First-principles data

AuAl2 (Fm-3m, #225), cadmium substituting for aluminum
functional: RPBE on r²SCAN geometries
remark: not checked against measurements
solution energy (against bulk Cd and bulk Al): 0.69 eV

Ni2Al3 (P-3m1, #164), cadmium substituting for nickel
functional: RPBE on r²SCAN geometries
remark: not checked against measurements
solution energy (against bulk Cd and bulk Ni): 2.57 eV